Task: estimate the r2SCAN+rVV10 result for triclinic C25H32F6NO2PRu in P1.
Answer: calculated min. direct gap 3.53 eV